Task: estimate the r2SCAN+rVV10 result for Lu-doped antipolar orthorhombic Pbca ZrO<sub>2</sub> with 6.25% Lu on the cation sites and 1.56% charge-compensating O vacancies on the O sites (Zr<sub>30</sub>Lu<sub>2</sub>O<sub>63</sub> SQS supercell, one configuration, matched to the polar phase's (001) plane at +2% biaxial strain, own lowest-energy orientation) (remark: not checked against measurements).
Answer: total energy difference with respect to the Pca2_1 ferroelectric film -19.3 meV per formula unit

Task: estimate the result of a mean-field microkinetic model on r2SCAN+rVV10//rev-vdW-DF2 (worse than guessing on published processes) for three-step thermal ALD of MoSi<sub>2</sub> (MoOCl<sub>4</sub> pulse, then SiHCl<sub>3</sub> pulse, then H<sub>2</sub> pulse) on Si-terminated hexagonal MoSi<sub>2</sub>(10-11) (doses: 10 Pa for 2 s then 100 Pa for 10 s then 100 Pa for 10 s, with 5 s purges) (remark: this model missed its lab check; some by-products' volatility is assumed; saturation is unsure, as dense layers rebuild the surface; etching; that may be false, as this functional puts deposition too far uphill; the amount may depend on the film's assumed reach).
Answer: net growth per cycle (GPC) of Mo at 400 °C -2.3 atoms/nm² and net growth per cycle (GPC) of Si at 400 °C -4.5 atoms/nm²

Task: estimate the TASK on r2SCAN geometries result for cubic In<sub>2</sub>O<sub>3</sub> (space group Ia-3) in which Lu replaces 1.56% of the In atoms (4.8×10²⁰ cm⁻³) (neutral dopants periodically arranged on sites of symmetry 2 with 6-fold oxygen coordination, undoped lattice constants from r2SCAN, SOC omitted) (remark: not checked against measurements; another form is close in energy, and other methods may prefer it).
Answer: number of free charge carriers in the host bands per impurity atom 0.00

Task: estimate the DFT (PBEsol) result for perovskite BaTiO<sub>3</sub> with 1 Ti replaced by Zn and 2 Ba by La in a supercell of 8 formula units (lowest-energy ordering found, stress-free Cm structure, pseudocubic setting with a ≤ b ≤ c, clamped single-domain response at 0 K) (remark: the same calculation in r2SCAN+rVV10 missed its lab check; the cell is polar, so this may be a frozen ferroelectric's response).
Answer: orientationally averaged static dielectric constant 151, static dielectric constant ε<sub>0</sub> in the a direction 344, static permittivity ε<sub>b</sub> 54.3 and static dielectric tensor component ε<sub>cc</sub> 54.3

Task: estimate the hybrid DFT (HSE06) result for a defect pair of Ti substituting for Si and Ga substituting for Si in 4H-silicon carbide (4H polytype, charge 0, spin 1/2, on the hexagonal site of Si and the quasi-cubic site of Si, about Cs symmetry, nucleus: Ga with 4 C at 1.98 to 2.05 Å, part of the defect, 2.02 Å from the atom with the most spin) (remark: probably depends on the cell's size).
Answer: ⁶⁹Ga quadrupole coupling constant 25.0 MHz, EFG asymmetry parameter η 0.36, Voronoi atomic spin population ρ 0.029 electrons, net s-electron spin within the atom's projector augmented-wave sphere -0.006 electrons, PAW-sphere p spin population of the atom 0.033 electrons and d contribution to the site's PAW-sphere spin magnetisation 0.014 electrons

Task: estimate the transition-state theory on HSE06-D3(BJ)//r2SCAN+rVV10 with a CCSD(T) cluster correction result for the etch step (*Si)2(*SiH)Si• + CHF3(g) → (*Si)2(*SiH)SiF + CHF2(g) (the dangling bond taking F from CHF3) on H/Si(100)-(2×1) with H-Si-Si-H dimers (simulation cell of 1.18 nm²) (remark: this method missed its lab check on barriers; semilocal DFT tends to lower or remove radicals' barriers).
Answer: base-10 logarithm of the reaction rate in s⁻¹ per unoccupied site, starting from the gaseous reactant at 1 Torr and 25 °C -23.1, base-10 logarithm of the reaction rate in s⁻¹ per unoccupied site, starting from the gaseous reactant at 1 Torr and 250 °C -11.8, base-10 logarithm of the reaction rate in s⁻¹ per unoccupied site, starting from the gaseous reactant at 1 Torr and 600 °C -5.6, log10 of the rate constant in s⁻¹ for reaction from the adsorbed state at 25 °C -14.6 and log10 of the rate constant in s⁻¹ for reaction from the adsorbed state at 250 °C -2.7

Task: estimate the rev-vdW-DF2 result for Cl* on Si-terminated PtSi(011) (axes b < a < c, 1.3 Cl atoms/nm², most stable site).
Answer: Δz of Cl from the topmost clean-surface atoms (positive outward) 1.93 Å, shortest Cl–Si distance 2.07 Å and Bader effective charge of Cl -0.70 e

Task: estimate the DD-r2SCAN result for Ge on P's site in zinc-blende GaP in F-43m (net spin 1 μB at charge 0 and 0 μB at charge -1) (remark: from an extrapolated curve; such barriers missed their lab check, and real ones can be far lower).
Answer: height of the crossing point above the initial-state minimum in the configuration coordinate diagram, electron capture at q = 0 2.48 eV, classical barrier to hole trapping by the defect in charge state -1, from configuration-coordinate curves 0.09 eV and nonradiative hole capture barrier in the Marcus approximation, charge state -1 before capture 0.05 eV

Task: estimate the CCSD(T) with measured sublimation enthalpies and rev-vdW-DF2's formation energy of the solid result for the reaction Ru(acac)2(CO)2(g) + 4 Al(CH3)2Cl(g) + 2 H2(g) → RuAl2(s) + 2 Al(CH3)Cl2(g) + CH3CCC(CH3)O(g) + CH3CHO(g) + CH3CCH(g) + 2 CO(g) + 6 CH3(g) + 2 H2O(g) (acac: acetylacetonate).
Answer: reaction enthalpy at 298 K 12.92 eV

Q: What does binary-encounter-Bethe (BEB) theory on Hartree-Fock orbitals with an ωB97M-V threshold give for gaseous Ru(EtCp)(dmpd) (name: (2,4-dimethylpentadienyl)(ethylcyclopentadienyl)ruthenium (DER)) (remark: not checked against measurements)?
A: The total electron-impact ionization cross section at 8 eV is 0.420 Å², the total electron-impact ionization cross section at 10 eV is 1.91 Å², the total electron-impact ionization cross section at 12 eV is 3.97 Å² and the total electron-impact ionization cross section at 15 eV is 7.62 Å².

Q: What does r2SCAN-D4//ωB97X-D3(BJ) give for the gas-phase dissociation Ti(vinyl)(NMe2)3 → Ti(NMe2)3 + C2H3 (remark: not checked against measurements)?
A: The BDE(0 K) is 3.10 eV.

Q: What does ωB97X-D3(BJ) give for the gas-phase silylation reaction Ti(CH<sub>3</sub>)Cl<sub>3</sub> + Si<sub>2</sub>Cl<sub>6</sub> → Ti(SiCl<sub>3</sub>)(CH<sub>3</sub>)Cl<sub>2</sub> + SiCl<sub>4</sub>?
A: The reacting Ti-Cl bond length in reactant 1 is 2.17 Å, the MBO of the reacting Ti–Cl bond in reactant 1 is 1.15, the q<sub>Hirshfeld</sub>(Ti) in the first reactant is 0.45 e, the Si-Si bond length (reacting bond, second reactant) is 2.31 Å, the Mayer bond order (MBO) of the second reactant's reacting Si–Si bond is 0.90 and the Hirshfeld charge of the reacting Si atom in the second reactant is 0.24 e.